Computed values

Calculations on an In atom (bonded to 5 O; 3.54 Å from the defect) at interstitial H (charge +1; as a hydroxyl; nearest metals Ga at 2.3 Å, Zn at 2.4 Å, Zn at 2.5 Å, Ga at 2.6 Å and Zn at 3.2 Å) in amorphous InGaZnO4 (cooled at 3 K/ps) with r2SCAN (remark: not checked against measurements; a learned potential made the glass; without the cell's charged background, about 0.2 eV higher per unit of positive charge; with the core hole its sign may differ) yield an initial-state In 1s core-level shift (CLS) from the mean In binding energy in the defect-free film of 0.48 eV and an In 1s binding energy shift in the initial-state approximation, relative to the same atom without the defect of -0.02 eV.